First-principles data

Task: estimate the HSE06 hybrid DFT result for ordered Rb0.5K0.5Mg3CdP3 (Fmm2, No. 42).
Answer: density ρ 2.899 g cm⁻³, mean nearest-neighbour distance 2.713 Å, a-axis length 8.687 Å, unit-cell parameter b 8.723 Å, c 20.59 Å and avg. distance from K to its 20 NNs 4.028 Å

Q: What does HSE06 hybrid DFT give for Hf3CdMg2N6 (P31m, No. 157)?
A: The density ρ is 8.438 g cm⁻³, the mean nearest-neighbour distance is 2.095 Å, the a-axis length is 5.672 Å, the c is 5.514 Å, the avg. distance from Mg to its 4 NNs is 2.123 Å and the avg. distance from Cd to its 4 NNs is 2.260 Å.

Task: estimate the DFT (PBEsol) result for ordered ZnGeSb1.5As0.5 (C2, No. 5).
Answer: density ρ 5.584 g cm⁻³, mean nearest-neighbour distance 2.516 Å, a-axis length 13.26 Å, unit-cell parameter b 5.998 Å, c 5.979 Å and β (conventional cell) 116.3 deg

Task: estimate the DFT (PBEsol) result for CoFe4Mn3 (Pmm2, No. 25) (remark: doubtful).
Answer: density ρ 9.249 g cm⁻³, mean nearest-neighbour distance 2.391 Å, a-axis length 2.432 Å, unit-cell parameter b 3.880 Å, c 8.508 Å and avg. distance from Fe to its 12 NNs 2.420 Å

Q: What does DFT (PBEsol) give for Ga10CuFe3Ba2 (Cm, No. 8)?
A: The density ρ is 6.876 g cm⁻³, the mean nearest-neighbour distance is 2.501 Å, the a-axis length is 11.02 Å, the unit-cell parameter b is 6.976 Å, the c is 8.131 Å and the β (conventional cell) is 111.6 deg.

Task: estimate the HSE06 hybrid DFT result for ordered Ba0.5Sr0.5Po (P4/mmm, No. 123).
Answer: density ρ 6.157 g cm⁻³, mean nearest-neighbour distance 3.513 Å, avg. distance from Ba to its 6 NNs 3.513 Å and avg. distance from Sr to its 6 NNs 3.513 Å

Q: What does HSE06 hybrid DFT give for Ca10N4Se3S (P1)?
A: The density ρ is 3.101 g cm⁻³, the mean nearest-neighbour distance is 2.495 Å, the a-axis length is 7.026 Å, the unit-cell parameter b is 7.064 Å, the c is 8.930 Å and the avg. distance from Se to its 7 NNs is 2.974 Å.

Q: What does r2SCAN meta-GGA give for Ni4Zr3Si4 (Immm, No. 71)?
A: The density ρ is 6.618 g cm⁻³, the mean nearest-neighbour distance is 2.461 Å, the a-axis length is 3.856 Å, the unit-cell parameter b is 6.366 Å, the c is 12.69 Å and the avg. distance from Si to its 6 NNs is 2.466 Å.

Task: estimate the HSE06 hybrid DFT result for ordered Ta0.5Nb1.5SnO6 (P1, No. 1).
Answer: density ρ 6.319 g cm⁻³, mean nearest-neighbour distance 1.907 Å, a-axis length 4.871 Å, unit-cell parameter b 5.583 Å, c 8.931 Å and avg. distance from Ta to its 6 NNs 1.999 Å

Task: estimate the r2SCAN meta-GGA result for Mg6Se2STe3 (P31m, No. 157).
Answer: density ρ 3.419 g cm⁻³, mean nearest-neighbour distance 2.579 Å, a-axis length 7.544 Å, c 7.080 Å, avg. distance from Se to its 4 NNs 2.625 Å and avg. distance from S to its 4 NNs 2.506 Å

Task: estimate the r2SCAN meta-GGA result for Bi2AuAgCs4 (C2/m, No. 12).
Answer: density ρ 5.863 g cm⁻³, mean nearest-neighbour distance 3.265 Å, avg. distance from Au to its 2 NNs 2.757 Å and avg. distance from Ag to its 2 NNs 2.765 Å

Q: What does r2SCAN meta-GGA give for CdCu2GeSeS3 (Cm, No. 8)?
A: The density ρ is 4.917 g cm⁻³, the mean nearest-neighbour distance is 2.317 Å, the a-axis length is 7.877 Å, the unit-cell parameter b is 7.865 Å, the c is 6.582 Å and the β (conventional cell) is 126.2 deg.

Q: What does HSE06+D3 give for La2Bi2O4IBr3 (I4mm)?
A: The density ρ is 6.698 g cm⁻³, the mean nearest-neighbour distance is 2.650 Å, the a-axis length is 5.654 Å, the c is 17.47 Å, the avg. distance from I to its 17 NNs is 3.812 Å and the avg. distance from Br to its 17 NNs is 3.725 Å.

Q: What does HSE06 hybrid DFT give for Mg2SbPO6 (Cmcm)?
A: The density ρ is 4.055 g cm⁻³, the mean nearest-neighbour distance is 1.778 Å, the a-axis length is 7.801 Å, the unit-cell parameter b is 11.97 Å, the c is 5.214 Å and the avg. distance from Sb to its 4 NNs is 2.096 Å.

Task: estimate the r2SCAN meta-GGA result for Y2La4C3Se3 (C2/m, No. 12).
Answer: density ρ 5.964 g cm⁻³, mean nearest-neighbour distance 2.726 Å, a-axis length 6.841 Å, unit-cell parameter b 11.89 Å, c 7.269 Å and β (conventional cell) 108.6 deg

Task: estimate the r2SCAN meta-GGA result for LaScO3 (R3c).
Answer: density ρ 5.737 g cm⁻³, mean nearest-neighbour distance 2.141 Å, a-axis length 5.769 Å, c 13.97 Å, avg. distance from La to its 6 NNs 2.541 Å and avg. distance from Sc to its 6 NNs 2.101 Å
Measurements on LaScO3 (perovskite, Pnma) find a density of 5.786 g/cm³ (from unit-cell volume).

Q: What does r2SCAN meta-GGA give for Cr3OsS4 (P-1)?
A: The density ρ is 7.079 g cm⁻³, the mean nearest-neighbour distance is 2.253 Å, the a-axis length is 6.080 Å, the unit-cell parameter b is 6.114 Å, the c is 6.140 Å and the avg. distance from Cr to its 5 NNs is 2.320 Å.

Q: What does HSE06 hybrid DFT give for SnHfSr2Ba2S8 (Pm, No. 6)?
A: The density ρ is 4.094 g cm⁻³, the mean nearest-neighbour distance is 2.567 Å, the a-axis length is 7.100 Å, the unit-cell parameter b is 7.001 Å, the c is 8.600 Å and the β (conventional cell) is 107.8 deg.

Q: What does r2SCAN meta-GGA give for CuFeAg2As2O8 (P-4, No. 81)?
A: The density ρ is 5.190 g cm⁻³, the mean nearest-neighbour distance is 1.835 Å, the a-axis length is 5.687 Å, the c is 6.063 Å, the avg. distance from Cu to its 4 NNs is 1.965 Å and the avg. distance from Fe to its 4 NNs is 1.971 Å.

Q: What does r2SCAN+rVV10 give for ordered Al0.5Ga1.5Te5 (Cm, No. 8)?
A: The density ρ is 5.506 g cm⁻³, the mean nearest-neighbour distance is 2.668 Å, the a-axis length is 16.06 Å, the unit-cell parameter b is 4.173 Å, the c is 13.61 Å and the β (conventional cell) is 90.34 deg.

Task: estimate the r2SCAN meta-GGA result for PbSO (P213).
Answer: density ρ 7.849 g cm⁻³, mean nearest-neighbour distance 2.406 Å, a-axis length 6.000 Å, avg. distance from O to its 3 NNs 2.218 Å and avg. distance from S to its 3 NNs 2.787 Å

Q: What does r2SCAN meta-GGA give for ordered Sn0.5Si0.5Pb2 (Cm, No. 8)?
A: The density ρ is 7.388 g cm⁻³, the mean nearest-neighbour distance is 2.749 Å, the a-axis length is 15.60 Å, the unit-cell parameter b is 4.643 Å, the c is 6.707 Å and the β (conventional cell) is 115.5 deg.

Task: estimate the r2SCAN meta-GGA result for Sc3CuCd3Si2 (P-62m).
Answer: density ρ 5.858 g cm⁻³, mean nearest-neighbour distance 2.727 Å, a-axis length 6.897 Å, c 4.073 Å and avg. distance from Cd to its 12 NNs 2.968 Å

Q: What does HSE06 hybrid DFT give for ordered Hf0.5Zr0.5Si2C3 (Cm, No. 8)?
A: The density ρ is 5.241 g cm⁻³, the mean nearest-neighbour distance is 1.925 Å, the a-axis length is 5.562 Å, the unit-cell parameter b is 9.879 Å, the c is 5.562 Å and the β (conventional cell) is 109.7 deg.